Simulation summary

According to hybrid DFT (HSE06), orthorhombic Mg$_{3}$VN$_{3}$ [#63] has a calculated smallest valence-to-conduction band separation at the same k-point of 1.39 eV and a calculated fundamental gap including spin–orbit effects of 1.38 eV.
According to hybrid DFT (HSE06), BaMgSbH [P3m1] has a calculated smallest valence-to-conduction band separation at the same k-point of 2.74 eV, a calculated fundamental gap including spin–orbit effects of 2.15 eV and a calculated spin-orbit-corrected direct band-gap energy of 2.57 eV.
At the hybrid DFT (HSE06) level, orthorhombic Rb$_{3}$NbPo$_{2}$Se$_{2}$ [#42] shows a calculated smallest valence-to-conduction band separation at the same k-point of 1.83 eV, a calculated fundamental gap including spin–orbit effects of 1.47 eV and a calculated spin-orbit-corrected direct band-gap energy of 1.47 eV.
According to hybrid DFT (HSE06), K2Y2SnS6 [C2/m] has a calculated smallest valence-to-conduction band separation at the same k-point of 2.71 eV, a calculated fundamental gap including spin–orbit effects of 2.36 eV and a calculated spin-orbit-corrected direct band-gap energy of 2.69 eV.
According to hybrid DFT (HSE06), C4H16Cl2CuN4O8 [P-1] has a calculated smallest valence-to-conduction band separation at the same k-point of 5.14 eV.
According to hybrid DFT (HSE06), tetragonal Cd$_{2}$GeSiAs$_{4}$ [#82] has a calculated smallest valence-to-conduction band separation at the same k-point of 1.01 eV and a calculated fundamental gap including spin–orbit effects of 0.97 eV.
According to r2SCAN+rVV10, rhombohedral K$_{2}$SrCdI$_{6}$ [#146] has a calculated smallest valence-to-conduction band separation at the same k-point of 3.08 eV and a calculated fundamental gap including spin–orbit effects of 2.82 eV.
At the DFT (r2SCAN) level, TlMgPS4 [P21/m] shows a calculated smallest valence-to-conduction band separation at the same k-point of 2.29 eV and a calculated fundamental gap including spin–orbit effects of 2.11 eV.
At the hybrid DFT (HSE06) level, tetragonal Ba$_{2}$SrSbN [#123] shows a calculated smallest valence-to-conduction band separation at the same k-point of 0.27 eV, a calculated fundamental gap including spin–orbit effects of 0.26 eV and a calculated spin-orbit-corrected direct band-gap energy of 0.26 eV.
According to r2SCAN+rVV10, trigonal RbLiTeI$_{6}$ [#149] has a calculated smallest valence-to-conduction band separation at the same k-point of 2.13 eV and a calculated fundamental gap including spin–orbit effects of 1.69 eV.
At the hybrid DFT (HSE06) level, monoclinic Sr$_{2}$AcSbO$_{6}$ [#14] shows a calculated smallest valence-to-conduction band separation at the same k-point of 5.43 eV, a calculated fundamental gap including spin–orbit effects of 4.90 eV and a calculated spin-orbit-corrected direct band-gap energy of 5.43 eV.
At the hybrid DFT (HSE06) level, tetragonal SrZnPF [#129] shows a calculated smallest valence-to-conduction band separation at the same k-point of 1.71 eV and a calculated fundamental gap including spin–orbit effects of 1.70 eV.